DFT results

[rev-vdW-DF2] NiN adsorbed on Al-terminated NiAl(100): nearest surface Al distance from adsorbate Ni = 2.32 angstrom, nearest surface Al distance from adsorbate N = 1.86 angstrom, d(Ni–N) in the adsorbate = 1.78 angstrom